Computed values

[r²SCAN] Ba2Ag(PO4)2 [C2/m]: calculated direct band gap = 0.91 eV
[r2SCAN+D4] (POBr3)2(Br2) [P-1]: volumetric mass density = 3.15 g/cc
[r²SCAN] AgTe3 [P2_12_12]: net magnetic moment μ = 0.00 Bohr magnetons per atom
[r²SCAN] Sr2RhO4 (distrontium rhodate) [I4/mmm]: first-stage gravimetric O2 release capacity = 1.6 %
[r²SCAN] KGdCu2F8 [I422]: formation energy per atom = -2.90 eV atom⁻¹
[HSE] Sr3Lu8ZnO16 [Pm]: mean atomic volume = 13.7 Å3/atom
[HSE] ZnPtF6 [R-3]: calculated band-gap energy = 4.37 eV
[r²SCAN] Sc3CdN [Pm-3m]: K_0 = 111 GPa
[r2SCAN+rVV10] La2PoI2 [R-3m]: net magnetic moment μ = 0.00 Bohr magnetons per atom
[HSE] In2SnTe2 [R-3m]: calculated band-gap energy = 0.00 eV
[r²SCAN] SrMnSb2 [P4/nmm]: net magnetic moment μ = 0.00 Bohr magnetons per atom
[HSE] K2PdSb2 [Cmcm]: calculated band-gap energy = 1.20 eV